{"compound": "Zr2Te3Br", "space_group": "P2_1/m", "method": "r2SCAN+rVV10", "energy of formation [eV per atom]": -1.15}